1. ScTi2N3 in Immm: r2SCAN plasma frequency 6.1 eV, rms electron speed at E_F 0.65 ×10⁶ m/s, density of states at the Fermi level for both spins 0.34 per eV per atom, λ_e-ph 0.55, electron-phonon coupling parameter for transport 0.73, energy below which phonons contribute 50% of the transport coupling constant λ_tr 32 meV
2. D019 Ir3W in P6_3/mmc, No. 194: PBEsol+SOC Drude plasma frequency in the a direction 4.4 eV, ħω_p,c 4.8 eV
3. 211 MAX phase AlTa2C: PBEsol+SOC Drude plasma frequency in the a direction 5.6 eV, ħω_p,c 2.2 eV
4. BaMg2InGa in I4mm: r2SCAN Drude plasma frequency in the a direction 4.2 eV, ħω_p,c 5.3 eV